Ta5Pd(1 1 0) surface (P4/mmm), 9.3 Å thick film by EAM (force field) → surface energy 1.87 J/m2
La6AlTe2 (P-62m), (10-10) surface, 14.9 Å film by DFT (PBEsol) → density of states within about 0.2 eV of the Fermi level 1.347 states/eV per atom
SnGe13C2 (Cm), As incorporated on the Ge sublattice (As_Ge) (site 1 of 13), 1 of 39 replaced by DFT (PBEsol) → density of states within about 0.4 eV of the Fermi level 0.202 states/eV per atom
Sc4RuZn (P4/mmm) by DFT (r2SCAN) → lattice constant a 3.264 Å, lattice constant c 11.45 Å, density 4.714 g/cm³, mean distance to the nearest neighbour 2.795 Å, shortest distance between two atoms 2.754 Å
RuRhZnSn (F-43m) by DFT (PBEsol) → density of states within about 0.4 eV of the Fermi level 0.362 states/eV per atom
ZrSnO4(1 0 0) surface (I-4m2), 7.9 Å thick film by HISS+SOC → ionization energy 8.58 eV
Ba2Ag(1 0 0) surface (I4/mmm), 12.2 Å thick film by HSEsol+SOC → calculated band gap 0.00 eV
WMoSe3Te (P-6m2) by vdW-DF2 → calculated widest gap near the Fermi level 0.475 eV, calculated gap between filled and empty levels 0.475 eV
InAt3 (C2/m), sheet, 1-layer-thick film by rVV10 → cleavage energy 0.29 J/m2
HfPdZn4 (P6/mmm), Li incorporated on the Zn sublattice (Li_Zn), 1 of 24 replaced by DFT (PBEsol) → density of states within about 0.4 eV of the Fermi level 0.349 states/eV per atom
Na3BS3 (C2/c), neutral vacant B site (Va_B), periodic cell with 28 atoms by DFT (PBEsol) → calculated gap between filled and empty levels 0.000 eV
Sc2SnN (P6_3/mmc), neutral N self-interstitial (N_i), 32-atom cell, μ_i = μ_i(pure element) by DFT (PBEsol) → formation energy 0.05 eV
In3Ga2As2Sb3 (F222), Zn incorporated on the In sublattice (Zn_In) (next to 4 As), 1 of 9 replaced by DFT (r2SCAN) → substitution energy 0.58 eV
HfTaFe2Ga10 (I4/mmm) by rSCAN → density of states within about 0.4 eV of the Fermi level 0.405 states/eV per atom
LaYAsSb(11-20) surface (R3m), 8.6 Å thick film by AM05 → density of states within about 0.2 eV of the Fermi level 0.204 states/eV per atom
KHI2 (I4/mcm) by LAK (remark: doubtful: it includes the strain energy of another functional's geometry) → formation energy -0.98 eV/atom